NbInO3 (#148) | r²SCANh | static dielectric constant 22.5
AlLaN2 (#14) | HSEsol | static dielectric constant 34.4
Al2MgSiP4 (#26) | r2SCAN | static dielectric constant 9.8
Li2CN2 (#139) | r2SCAN | static dielectric constant 5.0
Ag2AlBO4 (I-4) | B3LYP | static dielectric constant 10.4
Ge3SiS8 (Cc) | r²SCAN+rVV10 | static dielectric constant 6.2
BiTlTe2 (#194) | r²SCAN+rVV10 | static dielectric constant 80.2
PaKO3 (#167) | r²SCANh | static dielectric constant 18.5
MgCN2 (R-3m) | r²SCANh | static dielectric constant 8.0
MgSr2As2 (#36) | HSEsol | static dielectric constant 13.8
claudetite (As2O3) | r²SCAN+D4 | static dielectric constant 7.1; vs observed: As2O3 (senarmontite type, Fd-3m): static permittivity = 3.3
SnAl2Ga2O8 (#12) | r2SCAN | static dielectric constant 8.8
TiHgO3 (#148) | r²SCANh | static dielectric constant 29.3
CuCd2GaTe4 (I-42m) | HSE06+D3 | static dielectric constant 10.3
Al2O3 (#36) | r2SCAN | static dielectric constant 5.2; vs observed: Al2O3 (α, R-3c): static permittivity = 9.5
MgSb2S4 (#166) | r²SCAN+rVV10 | static dielectric constant 69.0